First-principles data

Compound, Symmetry, Case, Theory, Remark, Isotropic hfcc a(³¹P) [MHz], ³¹P anisotropic hyperfine coupling constant b (A∥ = a + 2b) [MHz]
zinc-blende GaP, F-43m, "Te on P's site next to a vacancy of Ga, charge -1, spin 1/2, about Cs symmetry, nucleus: P with 3 Ga at 2.35 Å, with the most spin", DD-PBE0 on HSE06 geometries, the isotropic part lacks core polarization, 324, 193